Computed values

r²SCAN with HSE06's shift predicts that non-crystalline Te0.76Ge0.14Se0.1 (remark: a learned potential made the glass) has a refractive index at 1550 nm of 4.411. r²SCAN with HSE06's shift gives non-crystalline Sb0.37Ge0.31Te0.27Se0.05 (remark: a learned potential made the glass) a refractive index at 1550 nm of 5.133. r²SCAN with HSE06's shift gives non-crystalline Sb-Se-Te (20 at.% Se and 20 at.% Te, balance Sb) (remark: a learned potential made the glass) a refractive index at 1550 nm of 5.270. r²SCAN with HSE06's shift predicts that non-crystalline Te0.81As0.14Si0.05 (remark: a learned potential made the glass) has a refractive index at 1550 nm of 4.514. r²SCAN with HSE06's shift gives non-crystalline Te0.62Si0.21Ge0.17 (remark: a learned potential made the glass) a refractive index at 1550 nm of 3.737. r²SCAN with HSE06's shift predicts that amorphous Ga27Sb10Ge8Te55 (remark: a learned potential made the glass) has a refractive index at 1550 nm of 3.998. r²SCAN with HSE06's shift predicts that non-crystalline Se0.44Te0.37Ge0.19 (remark: a learned potential made the glass) has a refractive index at 1550 nm of 3.275. r²SCAN with HSE06's shift gives non-crystalline Ge0.43S0.36Si0.21 (remark: a learned potential made the glass) a refractive index at 1550 nm of 3.403. r²SCAN with HSE06's shift gives amorphous Sb22Ge20Se58 (remark: a learned potential made the glass) a refractive index at 1550 nm of 3.167. r²SCAN with HSE06's shift gives amorphous Sb29Ge26Te40Se5 (remark: a learned potential made the glass) a refractive index at 1550 nm of 5.153. r²SCAN with HSE06's shift predicts that non-crystalline Sb0.58Se0.27S0.15 (remark: a learned potential made the glass) has a refractive index at 1550 nm of 4.399. r²SCAN with HSE06's shift gives non-crystalline Te0.68Sb0.17Ge0.15 (remark: a learned potential made the glass) a refractive index at 1550 nm of 4.780. r²SCAN with HSE06's shift predicts that non-crystalline Te0.62Sb0.2Se0.18 (remark: a learned potential made the glass) has a refractive index at 1550 nm of 4.613. r²SCAN with HSE06's shift gives amorphous Ge36As33Se31 (remark: a learned potential made the glass) a refractive index at 1550 nm of 3.917. r²SCAN with HSE06's shift gives non-crystalline Te0.84In0.16 (remark: a learned potential made the glass) a refractive index at 1550 nm of 4.602. r²SCAN with HSE06's shift gives non-crystalline Te0.83P0.11Ge0.06 (remark: a learned potential made the glass) a refractive index at 1550 nm of 4.929. r²SCAN with HSE06's shift gives non-crystalline Ge0.29Ga0.28Te0.26Se0.17 (remark: a learned potential made the glass) a refractive index at 1550 nm of 3.677. r²SCAN with HSE06's shift predicts that non-crystalline Te0.53Si0.25Ge0.22 (remark: a learned potential made the glass) has a refractive index at 1550 nm of 3.524. r²SCAN with HSE06's shift gives non-crystalline Se0.53Sb0.47 (remark: a learned potential made the glass) a refractive index at 1550 nm of 3.583. r²SCAN with HSE06's shift gives non-crystalline Ge0.44Se0.3Si0.26 (remark: a learned potential made the glass) a refractive index at 1550 nm of 3.984. r²SCAN with HSE06's shift predicts that non-crystalline Te-Si (30 at.% Si, balance Te) (remark: a learned potential made the glass) has a refractive index at 1550 nm of 2.972. r²SCAN with HSE06's shift gives amorphous Si39Se61 (remark: a learned potential made the glass) a refractive index at 1550 nm of 2.174. r²SCAN with HSE06's shift predicts that non-crystalline Te0.8Ag0.11Sb0.09 (remark: a learned potential made the glass) has a refractive index at 1550 nm of 5.285. r²SCAN with HSE06's shift gives non-crystalline Ge0.31Te0.24Sb0.23Se0.22 (remark: a learned potential made the glass) a refractive index at 1550 nm of 4.515.